First-principles data

HSE06 hybrid DFT run on interstitial H near the interface of nitrided SiO2 on 4H-SiC(11-20), 6.8 Å into the 4H-SiC from interface 2, bonded to 1 C at charge +1, bonded to 4 Si at charge -1 (remark: one site in one model; a metastable level; its depth differs with its charge; this method missed its lab check) finished: Fermi level above the 4H-SiC VBM at which charge states 0 and -1 have equal formation energy = 1.23 eV, 0/-1 defect level measured down from the conduction-band bottom of 4H-SiC = 1.91 eV